First-principles data

crystal; space group; case; theory; distance from the Cu atom to its nearest neighbour, Se (charge +1) [Å]
zinc-blende ZnSe; F-43m; interstitial Cu; DD-RSH-CAM; 2.48